Task: estimate the PBEsol result for Zn,W-codoped polar orthorhombic Hf<sub>0.5</sub>Zr<sub>0.5</sub>O<sub>2</sub> (Pca2₁) with 6.25% Zn and 6.25% W on the cation sites (zero stress, one Hf<sub>14</sub>Zr<sub>14</sub>Zn<sub>2</sub>W<sub>2</sub>O<sub>64</sub> SQS supercell, coherent switching path through the t-phase) (remark: the same calculation in r2SCAN+rVV10 missed its lab check; real films switch at far lower fields).
Answer: intrinsic E<sub>c</sub> from the steepest slope of the path (forward) 8.4 MV/cm and intrinsic coercive field from the maximum slope of the switching path, backward 14.7 MV/cm

Task: estimate the PBEsol result for polar orthorhombic (Pca21) Hf0.5Zr0.5O2 with Ti on 12.5% of the cation sites ((001) film at +2% biaxial strain, one quasi-random Hf14Zr14Ti4O64 cell, uniform polarization reversal with oxygen crossing the cation planes, through Pbcm) (remark: the same calculation in r2SCAN+rVV10 missed its lab check; real films switch at far lower fields).
Answer: intrinsic E<sub>c</sub> from the steepest slope of the path (forward) 14.3 MV/cm and intrinsic coercive field from the maximum slope of the switching path, backward 14.2 MV/cm